DFT-r2SCAN predicts that a neutral Zn vacancy in Sr3Rh2Zn (R-3c) (24-atom cell) has an electronic density of states near the Fermi level (within about 0.4 eV) of 0.485 states/eV per atom.